crystal; system; method; remark; decadic logarithm of the reactive sticking coefficient at 300 °C in the absence of blocking by the layer
Si2H6* → SiH3SiH2* + H* step on Si-terminated TaSi2(10-12) at a CH3O precoverage of 7.9 nm⁻²; 1.53 nm² surface supercell; harmonic transition-state theory on optB88-vdW//rev-vdW-DF2; "the same calculation in rev-vdW-DF2 missed its lab check on clean surfaces' barriers; the layer has a lower arrangement that the search missed; the surface itself rearranges; counts from the reactant's rearranged layer; the top may be too high, as its layer is in a higher form than the reactant's; the search may have missed a lower arrangement of the layer; may include a further rebuilding of the surface; the barrier may be far too high, as the top wasn't joined to the reactant; any barrier to entering the layer is left out; no saddle, as the path falls straight to the products"; -8.5